Simulation summary

Formula; Space group; System; Theory; Remark; Result
ferroelectric o-phase (Pca21) Hf0.5Zr0.5O2 (001) layer between two grounded W (110) contacts; -; 8 cation planes thick, ordered alloy, bcc W strained to fit the film, abrupt single-domain model, polarization counted from cubic fluorite, with Sr in place of all the outermost cations and 1 O removed for each outermost cation at its top interface; LDA on r²SCAN+rVV10 geometries; not checked against measurements; difference in average electron barrier height of the two interfaces (polarization up minus down) 0.61 eV
HfO4Si; I4_1/amd; Ag_i; DD-RSH-CAM; "a lower state may be missing; the carriers may be the host's own; a further charge may be stable; a charge may not be stable; this method missed its lab check"; highest stable charge state 3 e
ZnO in the flat-layer P6_3/mmc-type hexagonal structure (planarity imposed), with Li on 16.7% and In on 16.7% of cation sites; -; stress-free, Zn32Li8In8O48 SQS supercell, one configuration; DFT-r2SCAN; not checked against measurements; energy above the wurtzite phase 50.8 meV per formula unit
*NH3 + *I → *NH2 + *HI on ScSi(010) (Sc/Si-terminated, cell axes c < a < b); -; -; r²SCAN+rVV10//rev-vdW-DF2; "the same calculation in rev-vdW-DF2 missed its lab check; a lower path, on which other bonds change too, may exist"; E_TS − E_IS, with the reactants adsorbed separately as the initial state 2.44 eV
an extra Rh atom in borophosphosilicate glass with three B and two P to 14 Si; -; mean over cells' lowest sites; r²SCAN+rVV10 on r²SCAN geometries; "not checked against measurements; the glass is a bond-switching model"; "(2+/+) charge transition level above the VBM 0.62 eV; (+/0) charge transition level above the VBM 3.19 eV; (0/-) charge transition level above the VBM 3.66 eV"
fluorinated (-111) facet of m-ZrO2 carrying 18.0 F per square nanometre; -; "reaction Zr(CH3COO)2* + F* + CH3COOH(g) → Zr(CH3COO)3* + HF(g) at a top Zr atom (originally bonded to 6 F; already out on the surface, 6.4 Å from its lattice site), restructured surface, 1.33 nm² supercell"; HSE06-D3(BJ)//r²SCAN+rVV10; "not checked against measurements; includes a rearrangement of the surface; the surface has many rebuilt forms, and lower ones may exist; the surface is metastable, as it has a lower form"; energy of reaction for ligand uptake -0.63 eV
amorphous InGaO_x (In/Ga = 3/1); -; O atom (bonded to 2 In and 1 Ga at 1.85 to 2.16 Å), defect-free quenched configuration #6; r²SCAN with semicore states; "such values missed their lab check; a learned potential made the glass"; nuclear quadrupole coupling constant C_Q of ¹⁷O 5.05 MHz
monolayer Al2O3 in the α-In2Se3 structure; -; optimized from a polar initial structure, lower metal tetrahedrally and upper metal octahedrally coordinated; r²SCAN+rVV10; "not checked against measurements; another form is lower than the polar one"; VBM energy at K with the top-side vacuum level set to zero -9.086 eV
zincite (OZn); -; Se_O, ground-state structure at each charge state q; DFT-r2SCAN; not checked against measurements; "algebraically smallest eigenvalue of P_ij, the elastic dipole tensor, in the +2 charge state with E_F at the valence-band edge (positive if the crystal expands) 13.7 eV; intermediate principal value of the elastic dipole tensor (positive = expansive) for charge state +2, Fermi level at the VBM 23.3 eV; maximum eigenvalue of the elastic dipole tensor P_ij for q = +2 and E_F = E_VBM (positive = expansive) 25.2 eV"
bixbyite In2O3; Ia-3; (Si_In + Zn_In) complex, charge +1, spin 1/2, on the In site with 6 O at a mean 2.19 Å and the In site with 6 O at a mean 2.19 Å, about C1 symmetry, nucleus: O with 1 Si at 1.65 Å and 1 In at 2.33 Å, 2.23 Å from the atom with the most spin; r²SCAN on HSE06 geometries; a lower, rearranged state exists; "¹⁷O C_Q 6.68 MHz; ∫(ρ↑ − ρ↓) dV over the atom's Voronoi cell 0.410 electrons"
surface reaction SiHCl3(a) → SiHCl2(a) + Cl(a) on the Si termination of CoSi2(111) in the presence of 16.1 preadsorbed Si atoms per nm²; -; slab area 1.12 × 10⁻¹⁴ cm² per cell; r²SCAN+rVV10//rev-vdW-DF2; the same calculation in rev-vdW-DF2 missed its lab check on clean surfaces' barriers; "E_a from the adsorbed reactant 0.75 eV; reverse activation barrier from the separately adsorbed products 1.76 eV; transition-state energy relative to the gas-phase reactant 0.38 eV"
reaction CH3OH* → CH3* + OH* on Ru(0001) precovered with 1.3 cod per nm²; -; 1.59 nm² cell, cod: 1,5-cyclooctadiene; harmonic transition-state theory on r²SCAN+rVV10//rev-vdW-DF2; the same calculation in rev-vdW-DF2 missed its lab check on clean surfaces' barriers; "200 °C forward rate constant, log10(k/s⁻¹) -1.8; 300 °C forward rate constant, log10(k/s⁻¹) 0.9; 400 °C forward rate constant, log10(k/s⁻¹) 2.8; log10(k_rev/s⁻¹) at 300 °C, per site at unit coverages -6.9; log10 of the unblocked reaction probability per gas-surface encounter at 300 °C (no blocking by the layer) -9.0"
m-HfO2; -; (F_O + Lu_Hf) complex, ground-state structure at each charge state q; HSEsol; not checked against measurements; "relaxation volume for q = -1, E_F at the VBM 8.9 Å³; trace of the relaxation volume tensor for q = -1, E_F at the CBM 7.1 Å³"
tetragonal SrTiO3(001) with SrO termination, initially bare, after uptake of 14.9 HCl/nm²; -; periodic surface cell, 1.21 nm² in area; r²SCAN+rVV10; "a lower structure may exist; a rebuilt layer, which a real surface needn't reach; from a provisional projection"; "average ICOHP of uncleaved oxygen–strontium back bonds before the surface is modified (raised surface O with 2 added H attached) -0.73 eV; mean ICOHP per surviving O–Sr back bond on the modified surface (lifted surface O bonded to 2 of the added H atoms) -0.80 eV"
V; Im-3m; interstitial F, most stable site, F next to 6 V, F taken from HF with release of H2; PBEsol on rescaled r²SCAN geometries; "not checked against measurements; run without spin, though r2SCAN would give the crystal moments"; "energy of solution ΔE_sol (ZPE not included) 0.76 eV; ZPE-corrected solution energy (ZPE from r2SCAN) 0.71 eV"
beta-N4Si3; -; (P_Si + O_i) complex, charge 0, Cs symmetry, atom: the defect's O, with 1 P, 9 N and 2 Si as neighbours; DFT-r2SCAN; -; "largest wavenumber from the one-atom partial Hessian (rest of the lattice frozen) 988 cm⁻¹; Einstein wavenumber along the intermediate principal axis (all other atoms fixed) 418 cm⁻¹; Einstein-oscillator wavenumber ν̃_E for one atom vibrating along its axis of smallest force constant in an otherwise rigid lattice 296 cm⁻¹"
atomic I adsorbed on Si-terminated Mo3Si(110) precovered with 14.8 F per nm²; -; 1.35 nm² cell; rev-vdW-DF2; "this method missed its lab check on clean surfaces; the surface itself rearranges; the layer has a lower arrangement that the search missed; may include a further rebuilding of the surface"; energy of adsorption (negative = exothermic) -2.17 eV
amorphous InZnO_x (In/Zn = 1/2); -; "O atom (bonded to 3 In and 1 Zn; to 2 In and 2 Zn without the defect; 3.05 Å from the defect) at an O vacancy holding one H (charge -1; as H on metal; the missing O was bonded to 1 In and 3 Zn; nearest metals Zn at 1.9 Å, Zn at 2.1 Å, In at 2.3 Å, Zn at 2.4 Å and Zn at 2.8 Å)"; DFT-r2SCAN; "such values missed their lab check; a learned potential made the glass; it may ionize in a larger cell; metals trap two of the electrons, and in HSE06 such forms are almost never as stable as charge +1"; "nuclear quadrupole coupling constant C_Q of ¹⁷O 2.30 MHz; asymmetry η_Q of the quadrupole coupling tensor 0.47"
MgO; Fm-3m; B on Mg's site next to interstitial H, charge +1, spin 1/2, about Cs symmetry; DFT-HSE06; this charge is never the stable one; "total spin-up minus spin-down population of the B atoms 0.33 electrons; total spin-up minus spin-down population of the H atoms 0.27 electrons; total spin-up minus spin-down population of the Mg atoms 0.03 electrons; total spin-up minus spin-down population of the O atoms 0.37 electrons"
the gas-phase oxidative addition WCp2 + Cl2 → WCp2Cl2; -; -; transition-state theory with Eckart tunneling on r²SCAN-D4//ωB97X-D3(BJ); "the same calculation in ωB97M-V missed its lab check on rates; needs a change of spin, so may be far slower; overstated, as the saddle lies below the reactants; may be far slower at low pressure; strong spin-orbit coupling is left out"; "triplet-channel log₁₀[k_∞(100 °C)/(cm³ molecule⁻¹ s⁻¹)] -10.6; triplet-channel log₁₀[k_∞(200 °C)/(cm³ molecule⁻¹ s⁻¹)] -11.0; triplet-channel log₁₀[k_∞(300 °C)/(cm³ molecule⁻¹ s⁻¹)] -11.2; triplet-channel log₁₀[k_∞(400 °C)/(cm³ molecule⁻¹ s⁻¹)] -11.4"
hydrated F⁻ cleaving the Si-Si bond of SiH3-SiH3, a cluster model of silicon; -; explicit solvation by 2 further H2O, 1 mol dm⁻³ etchant, by an associative mechanism; PBE0-D3(BJ)/SMD//B3LYP-D4; this method missed its lab check; G_rel of the product complex (25 °C, reference: infinitely separated reactants) -26.4 kJ mol⁻¹
GaAs(110), with one OH on each top Ga and one H on each top As; -; "band of the Mo-O stretch of O bonded to Ga and Mo (mixed with the Ga-O stretch of O bonded to Ga and Mo; one mode per cell) at the reacting site after the step O-H* + MoO2Cl2 → O-MoO2Cl* + HCl, 1.4 nm² cell"; rev-vdW-DF2; the product may have lower forms; average interatomic distance in the bonds that stretch 1.808 Å
3C-CSi; F-43m; (C_Si + C_Si) complex, 3C, q = +2, Cs symmetry; HSE06 at r²SCAN's lattice; the structure may be metastable in r2SCAN; "length of the defect's shortest C-C bond 1.468 Å; mean distance from C to 3 C neighbours (for the defect's C with the longer distance to its nearest C) 1.519 Å"
amorphous GeO2 network; -; one N2 molecule, at one cell's bottleneck, in a ring of 7 Ge and 7 O atoms, centred 2.38 Å from the nearest atom of the undisturbed glass, closest contact N to O 2.70 Å; r²SCAN+rVV10; "not checked against measurements; a learned potential made the glass"; "percolation barrier for permeation through the glass, measured from the free gas 0.43 eV; migration energy E_m (deepest site to the peak of the lowest-barrier path across the glass) 0.71 eV; zero-point vibrational energy correction to the permeation barrier height 0.04 eV"
H-covered Si(111); -; band of the Ge-H stretch of GeH bonded to three Si (2 modes per cell) at the reacting site before the step H* + H* → H2(g) (at two neighbouring top atoms (Ge-H and Ge-H)), 1.2 nm² cell; DFT-PBEsol; not checked against measurements; I_IR per cell (E ⊥ surface) 37 km/mol
CuAu-I ordered As2GaIn; -; interstitial helium (He_i) diffusion, an ordered alloy, path: the lowest for long-range travel within one plane, charge 0; DFT-PBEsol; "a rival form or path lies close; not checked against measurements"; "volume of migration, defined as +∂E_m/∂p 2.2 Å³; strain derivative of the migration barrier for biaxial strain in the (001) plane (tensile positive) -9 meV/%; min. dE_m/dε over orientations (uniaxial stress ∥ [100], tetragonal cell, tensile ε > 0) -20 meV/%; maximum strain derivative of the migration barrier over orientations, for tensile strain under uniaxial stress along [100] of the tetragonal cell 11 meV/%"
clean cobalt (0001) surface; -; ordered monolayer of the carboxylic acid C12H22O2 (R-COOH → RCOO* + ½ H2, R = undec-10-enyl), 3.81 molecules/nm², 1 per cell; rev-vdW-DF2; this kind of calculation missed its lab check; height of the monolayer's topmost atom above that of the uncoated surface, excluding hydrogen atoms 12.4 Å
gaseous Ti(NEt2)2; -; name: bis(diethylamido)titanium; binary-encounter-Bethe (BEB) theory on G0W0 levels//ωB97X-D3(BJ); not checked against measurements; "k_ion (Maxwellian electrons, k_BT = 2 eV) 2.2e-15 m³/s; k_ion (Maxwellian electrons, k_BT = 3 eV) 1.2e-14 m³/s; k_ion (Maxwellian electrons, k_BT = 5 eV) 5.8e-14 m³/s; k_ion (Maxwellian electrons, k_BT = 10 eV) 2.6e-13 m³/s"
elementary step CH3OH* ⟶ CH2OH* + H* on a Rh(211) surface precovered with hexafluoroacetylacetonate at 1.7 nm⁻²; -; 1.78 nm² cell, hfac: hexafluoroacetylacetonate; harmonic transition-state theory on r²SCAN+rVV10//rev-vdW-DF2; "the same calculation in rev-vdW-DF2 missed its lab check on clean surfaces' barriers; the layer has a lower arrangement that the search missed; the layer rearranges into a higher form than its reference, and a lower one may exist; the search may have missed a lower arrangement of the layer; any barrier to entering the layer is left out; the slab's lower magnetic state isn't used"; log10 of the unblocked reaction probability per gas-surface encounter at 300 °C (no blocking by the layer) 0.0
Ni2Si; Pnma; aluminum diffusing by the vacancy mechanism, Ni sublattice, paired with V_Ni, lattice parameters b < a < c; DFT-r2SCAN; "not checked against measurements; activation energies built on it missed their lab check"; "migration energy along [100] 1.38 eV; upper-bound activation energy for migration in three dimensions 1.62 eV; maximum saddle-point energy of the dopant-moving jumps, with the lowest dopant–vacancy pair as zero 1.17 eV"
a-InGaZnO (In:Ga:Zn = 1:1:2); -; "O atom (bonded to 1 Ga and 2 Zn; to 1 In, 1 Ga and 1 Zn without the defect; 2.45 Å from the defect) at an O vacancy (charge 0; the missing O was bonded to 1 In and 2 Zn; nearest metals Zn at 1.9 Å, Zn at 2.0 Å, Ga at 2.7 Å, In at 2.7 Å and Zn at 3.5 Å)"; DFT-r2SCAN; "such values missed their lab check; a learned potential made the glass"; "nuclear quadrupole coupling constant C_Q of ¹⁷O 5.64 MHz; asymmetry η_Q of the quadrupole coupling tensor 0.41"
amorphous Ga-Zn oxide (Ga:Zn = 2:1); -; "O atom (bonded to 2 Ga and 1 Zn; 3.82 Å from the defect) at an O vacancy holding one H (charge -1; as H on metal; the missing O was bonded to 3 Ga; nearest metals Ga at 1.7 Å, Ga at 1.8 Å, Ga at 2.2 Å, Zn at 2.9 Å and Ga at 3.1 Å)"; LAK on r²SCAN geometries; "such values missed their lab check; a learned potential made the glass; metals trap two of the electrons"; nuclear quadrupole coupling constant C_Q of ¹⁷O 4.97 MHz